DFT results

We ran r2SCAN on an O atom (bonded to 1 In and 2 Ga; to 1 In, 2 Ga and 1 Zn without the defect; 3.42 Å from the defect) at an O vacancy (charge 0; the missing O was bonded to 2 In and 1 Ga; nearest metals Ga at 1.2 Å, In at 1.8 Å, In at 2.6 Å, Ga at 3.3 Å and Zn at 3.6 Å) in reduced-density amorphous InGaZnO4 (ρ = 5.53 g cm⁻³) (remark: such values missed their lab check; a learned potential made the glass) and found that its ¹⁷O quadrupole coupling constant (C_Q) is 5.90 MHz and its asymmetry ηQ of the quadrupole coupling tensor is 0.15.